Calculated properties

r²SCAN run on Mg5Pd4In in P4/mmm finished: average partial charge on magnesium by Bader partitioning = 1.56 e, average partial charge on palladium by Bader partitioning = -1.71 e, average partial charge on indium by Bader partitioning = -1.00 e
r²SCAN run on SnPdRhLaAs in P4/nmm finished: average partial charge on lanthanum by Bader partitioning = 1.61 e, average partial charge on rhodium by Bader partitioning = -0.61 e, average partial charge on palladium by Bader partitioning = -0.76 e, average partial charge on tin by Bader partitioning = 0.13 e, average partial charge on arsenic by Bader partitioning = -0.37 e
r²SCAN run on GaZnCuRu in Pmmm finished: average partial charge on ruthenium by Bader partitioning = -0.59 e, average partial charge on copper by Bader partitioning = -0.09 e, average partial charge on zinc by Bader partitioning = 0.31 e, average partial charge on gallium by Bader partitioning = 0.37 e
r²SCAN run on Sn2PdBa2 in C2/m finished: average partial charge on barium by Bader partitioning = 1.20 e, average partial charge on palladium by Bader partitioning = -0.95 e, average partial charge on tin by Bader partitioning = -0.73 e